Formula	Case	Functional	Remark	Coating-induced vacuum level shift without band bending [eV]
rutile SnO2, clean (110) surface	ordered monolayer of the carboxylic acid C8H8O2 (R-COOH → RCOO* + H*, R = benzyl, H* on a surface anion), areal density 4.66 nm⁻², 2-molecule supercell	optB88-vdW on rev-vdW-DF2 geometries	this kind of calculation missed its lab check; sensitive to the slab's thickness; such changes were mostly too negative; not every molecule is bonded to the surface; protons moved, so the layer isn't quite the equation's product	-1.91
pristine (10-10) face of GaN	ordered monolayer of the carboxylic acid C7H6O2 (R-COOH → RCOO* + H*, R = phenyl, H* on a surface anion), areal density 2.43 nm⁻², 2-molecule supercell	rev-vdW-DF2	this kind of calculation missed its lab check; such changes were mostly too negative	-1.33